With r²SCAN+rVV10//rev-vdW-DF2, we obtain for the reaction CoCp(CO)2* → Co(cyclo[CCHCHCHCH])(CO)2* + H* on Co/Si-terminated CoSi(100) precovered with 6.4 Cl per nm² (supercell area of 1.56 nm²) (remark: the same calculation in rev-vdW-DF2 missed its lab check on clean surfaces' barriers; the energy of spin polarization is rev-vdW-DF2's; the slab's lower magnetic state isn't used) a change in apparent activation energy relative to the clean surface, both measured from the gas phase of 1.63 eV.
Calculations on an O atom (bonded to 3 Hf at 2.01 to 2.20 Å; 3.1 Å from the defect's centre; 4.3 Å into the amorphous HfO2 from the electrode's outer plane) at interstitial N (2.2 Å into the amorphous HfO2 from the electrode's outer plane) in a stack of amorphous HfO2 between TiN(001) electrodes with PBEsol ΔSCF on r²SCAN geometries (remark: atoms' shifts narrowly missed their lab check; one small model of the interface; the stack has a lower, rebuilt form; includes a wider rearrangement of the stack) yield a ΔBE (O 1s, same atom, with defect minus without) of -1.08 eV, an O 1s ΔBE, initial-state part (with defect minus without, same atom) of -1.14 eV and a final-state component of the O 1s CLS vs. the same atom in the defect-free cell of 0.06 eV.
With r²SCAN+rVV10, we obtain for the reaction Ge-Ge + H2 → Ge-H + H-Ge of one molecule with one Ge-Ge bond in amorphous GeSe (at one 2.52 Å bond picked as typical, with the attacked Ge bonded to 4 Ge, and the leaving Ge to 2 Se and 2 Ge at angles of 85°, 114° and 120° to the bond) (remark: this method missed its lab check on reaction energies; a learned potential made the glass; other bonds change too) an energy change on reaction, starting from the free gas and the gas-free glass (negative when favoured) of 0.87 eV.
With HSE06, we obtain for a vacancy of Al in rhombohedral LaAlO3 (space group R-3c) (net spin 3 μB at charge +2 and 2 μB at charge +1) (remark: the same atoms are lower as another defect; the spin is unsure) a configuration coordinate displacement ΔQ for the +2/+1 transition of 3.62 amu^½ Å and a largest shift in atomic position between the relaxed +2 and +1 charge states of 0.29 angstrom.
With HSE06, we obtain for Li incorporated on the Al sublattice (Li_Al) in wurtzite AlN (space group #186) (net magnetization 3 μB (q = +1), 2 μB (q = 0), metastable geometry for q = 0) (remark: the spin is unsure; such barriers missed their lab check, and real ones can be far lower) a classical barrier to hole trapping by the defect in charge state 0, from configuration-coordinate curves of 0.01 eV and a Marcus activation energy for hole capture by the defect in charge state 0 of 0.01 eV.
Calculations on Pd incorporated on the Hf sublattice (Pd_Hf) in monoclinic HfO2 (space group #14) (charge +2, spin 1, about C1 symmetry, nucleus: O with 1 Pd at 2.00 Å and 2 Hf at 2.29 to 2.39 Å, with the most spin) with r²SCAN on HSE06 geometries (remark: in a test radical the isotropic part was over 25% off the all-electron value) yield an isotropic hyperfine parameter a for ¹⁷O of -47.9 MHz and an electron–nuclear dipolar coupling constant T for ¹⁷O (A∥ = A_iso + 2T) of -51.3 MHz.
Calculations on PtAl2 (space group #225) (fluorite structure, (111)[11-2] shear, other stress components relaxed) with r²SCAN (remark: past the first instability in r2SCAN) yield a shear force per unit deformed area at 35% shear strain of 12.7 GPa.
With r²SCAN, we obtain for heavily doped GaAs (F-43m) with 3.12% substitution of As by Sn ([Sn] = 6.9×10²⁰ cm⁻³) (periodic arrangement of neutral dopant atoms, cell size and shape as in the undoped r2SCAN bulk) an average relative change in lattice parameter for an unconstrained cell of 0.286 % and a solute lattice expansion coefficient (linear strain per solute number density) of 4.17 Å³.
With binary-encounter-Bethe (BEB) theory on G0W0 levels//ωB97X-D3(BJ), we obtain for gaseous SbCl2(NEt2) (name: dichloro(diethylamido)antimony) (remark: not checked against measurements) a Maxwellian-averaged ionization rate coefficient at an electron temperature of 2 eV of 6.5e-16 m³/s, a Maxwellian-averaged ionization rate coefficient at an electron temperature of 3 eV of 5.4e-15 m³/s, a Maxwellian-averaged ionization rate coefficient at an electron temperature of 5 eV of 3.5e-14 m³/s and a Maxwellian-averaged ionization rate coefficient at an electron temperature of 10 eV of 1.8e-13 m³/s.
With r²SCAN+rVV10 on r²SCAN geometries, we obtain for one impact of a neutral 50 eV Ar atom on rearranged form of amorphous Si3N4 with F and NH (incident at 55° from the normal, on a line that passes 0.90 Å from H 0.7 Å above the top and 0.89 Å from N at the top, slab at 0 K) (remark: not checked against measurements; one trajectory, not a mean; a learned potential made the glass) an E(relaxed slab) + E(departed species at rest) − E(initial slab) − E(free projectile) of 6.61 eV.
Calculations on Sb2Te3 (space group R-3m) (tetradymite structure, in tension along [10-10], other stresses relaxed) with r²SCAN+rVV10 (remark: past the first instability in r2SCAN+rVV10) yield a transverse strain perpendicular to the loading direction and to [-12-10] at 20% tensile strain of -12.3 %, a transverse strain perpendicular to the loading direction and to [-12-10] at 22.5% tensile strain of -14.0 %, a transverse strain perpendicular to the loading direction and to [-12-10] at 23.5% tensile strain of -14.3 %, a transverse strain perpendicular to the loading direction and to [-12-10] at 25% tensile strain of -14.8 % and a transverse strain perpendicular to the loading direction and to [-12-10] at 27.5% tensile strain of -15.4 %.
Calculations on a C atom (bonded to 3 H and Hf) of intact adsorbed HfCp2Me2 on dried amorphous SiO2, with strained, exposed Si and 1.4 free OH per nm² (coverage 0.69 per nm²) with HSE06 ΔSCF on r²SCAN+rVV10 geometries (remark: its lab check passed, but had no case like this; one small patch, and a learned potential made the glass; the surface is metastable, as it has a lower form; partly dissociated, with a bond stretched by over 18%; at best metastable, as a reacted form is lower) yield a C 1s binding energy (referenced to the vacuum level of the adsorbate-free surface, calibrated to one measured line) of 290.06 eV.
Calculations on gaseous Ru(acac)(cod) (name: (acetylacetonato)(1,5-cyclooctadiene)ruthenium) with binary-encounter-Bethe (BEB) theory on Hartree-Fock orbitals with an ωB97M-V threshold (remark: not checked against measurements) yield an electron-impact TICS at 8 eV of 0.112 Å².
Calculations on Be incorporated on the Ga sublattice neighboring Sn incorporated on the Ga sublattice (Be_Ga–Sn_Ga) in monoclinic Ga2O3 (charge +1, spin 1/2, on the Ga site with 4 O at a mean 1.84 Å and the Ga site with 6 O at a mean 2.00 Å, about Cs symmetry, nucleus: Sn with 6 O at 2.02 to 2.09 Å, part of the defect, 3.58 Å from the atom with the most spin) with HSE06 (remark: the isotropic part lacks core polarization) yield a smallest-magnitude ¹¹⁹Sn A-tensor principal component of -0.82 MHz, an A(¹¹⁹Sn) principal value (middle in magnitude) of 0.82 MHz and a principal ¹¹⁹Sn hyperfine coupling constant of largest magnitude of 1.05 MHz.
With r²SCAN+rVV10, we obtain for a shorted capacitor of polar (Pca21) ZrO2 (001) on Ti-ended TiN(111) and under Mo(110) (8 cation planes thick, rock-salt TiN and bcc Mo strained to fit the film, abrupt single-domain model, polarization counted from cubic fluorite, polarized away from the top interface) (remark: the same calculation in HSE06 missed its lab check; a band edge is near the Fermi level in r2SCAN+rVV10, so carriers may spill into the film; electrons in the film probably pin an interface's barrier) an electron barrier height for polarization directed away from the interface of 1.34 eV, a conduction-band offset from the electrode Fermi level (P toward the interface) of 0.23 eV, a hole Schottky barrier height with polarization pointing away from the interface of 3.09 eV and a hole barrier height for polarization directed toward the interface of 4.20 eV.
Calculations on the reaction of H3PO4 with Hf(OH)2F–OHf(OH)3 (model compound for HfO2) that cleaves the Hf–O linkage in aqueous solution (1 M etchant, 3 more waters treated explicitly, bond from the metal to the incoming group forms first) with ωB97M-V/SMD//B3LYP-D4 (remark: this method missed its lab check; the metal has fewer neighbors than in many solids, so may react far more easily than its film; the metal may hold too few waters; ωB97M-V's barriers on metals are below measured ones; forms with a further bridge, which can be much lower, were left out) yield a gas-phase ΔEel part of the activation Gibbs energy at 25 °C of 139.0 kJ/mol, a continuum solvation term of the activation Gibbs energy ΔG‡ at 25 °C of -91.7 kJ/mol, a contribution of the zero-point energy change to the free energy of activation at 25 °C of -4.5 kJ/mol, a thermal enthalpy contribution to ΔG‡ at 25 °C of -7.2 kJ/mol and an entropy correction (-TΔS) to the Gibbs activation energy at 25 °C of 15.7 kJ/mol.